Calculated properties

HfZrO4 (I41/a), (110) surface, 7.1 Å film | PBE (remark: doubtful: it includes the strain energy of another functional's geometry) | surface energy: 0.93 J/m2
trigonal Ag4ClI3 (P3m1), neutral Ag vacancy (site 1 of 4), supercell size: 32 atoms, reference: pure elements | PBE+D3(BJ) | formation energy: 0.68 eV
Ba4Sn3PbS8 (P1) | PBE | formation energy: -1.32 eV/atom
tetragonal MoO6Sr2Ti (I4/m), neutral O vacancy (site 1 of 2), cell size N_atoms = 30 | LDA | density of states within about 0.4 eV of the Fermi level: 0.390 states/eV per atom
tetragonal In (I4/mmm) | LDA | density of states within about 0.2 eV of the Fermi level: 0.448 states/eV per atom | mean Fermi velocity: 14.65 10⁵ m/s
trigonal CaMg2Sb2 (10-11) surface (P-3m1), 7.1 Å thin film | PBE (remark: doubtful: it includes the strain energy of another functional's geometry) | surface energy: 0.68 J/m2
tetragonal As2IrLaNi (P4/nmm) | PBE | computed band gap: 0.00 eV
tetragonal Ag4As4BaSr (I41/amd) | PET-OMAD-S (machine-learned potential) | formation energy: -0.47 eV/atom
trigonal MoSe2Te2W (P3m1), neutral Mo on the Te site (next to 3 W), cell size N_atoms = 24 | vdW-DF2 | net spin moment of the cell: 2 μB | largest spin moment on one atom: 1.257 μB
rhombohedral Al3Cu4 (11-20) surface (R-3m), 6.7 Å thin film | RPBE | work function: 3.98 eV
monoclinic Ge2S5Sb2 (Cm) | PBEsol | formation energy: -0.27 eV/atom
Al2NP (P3m1), (11-20) surface, 10.5 Å film | PBE+D3(BJ) | electron affinity: 3.98 eV